| crystal | space group | system | method | ionization potential (IP) [eV] |
|---|---|---|---|---|
| PaTlO3(100) | Pm-3m | - | GGA-PBEsol | 5.35 |
| K2LiInAs2 | Cmce | (010) surface | r²SCAN | 2.02 |
| YMg2Cr3S8 | R-3m | (01-12) surface | r²SCAN | 5.85 |
| Ta3YO9(10-2) | P21/m | - | r2SCAN+rVV10 | 7.19 |